Q: What does r2SCAN give for NbV3CN3 (space group P3m1) (on the lattice of NbW3CN3) (remark: doubtful: the average over energy may be far from the value at the Fermi level itself, and can even change the other way)?
A: The density of states N(E) averaged over approximately E_F ± 0.2 eV is 0.532 states/eV per atom.

Q: What does SOGGA11 give for ordered Ga0.75Al0.25P (space group Amm2)?
A: The volume is 20.4 A^3/atom.